| compound | space group | theory | energy of formation [eV per atom] | measured |
|---|---|---|---|---|
| BSb | F-43m | r2SCAN+rVV10 | 0.3 | - |
| orthorhombic CaH$_{2}$ | - | optB86b-vdW | -0.7 | formation enthalpy -189 kJ/mol (298.15 K) |
| hexagonal Al$_{3}$Pd$_{2}$Sm | P6/mmm, No. 191 | MS2 | -0.9 | - |
| FeB-type ZrSi | - | SCAN | -1.0 | formation enthalpy -37 kcal/mol (FeB type, 298 K) |
| zinc-blende HgSe | - | r2SCAN+D4 | -0.2 | formation enthalpy -10.4 kcal/mol (298 K) |
| ErSi | Cmcm | revTPSS | -0.9 | - |
| C54 TiSi$_{2}$ | - | r2SCAN+D4 | -0.6 | formation enthalpy -42.9 kcal/mol, or -0.62 eV/atom (298 K) |
| inverse spinel Ga$_{2}$CoO$_{4}$ | Imma, No. 74 | vdW-DF-cx | -1.6 | - |
| monoclinic NbF$_{5}$ | C2/m, No. 12 | vdW-DF3-opt2 | -3.2 | formation enthalpy -1813 kJ/mol (monoclinic, 298 K) |
| PbVO2(SeO3)F | Pbca | r²SCAN | -1.9 | - |
| PbCl2-type ThS$_{2}$ | Pnma, No. 62 | HSE06 | -2.2 | formation enthalpy -626.3 kJ/mol (298 K) |
| skutterudite CoAs$_{3}$ | Im$\bar{3}$, No. 204 | optB86b-vdW | -0.3 | - |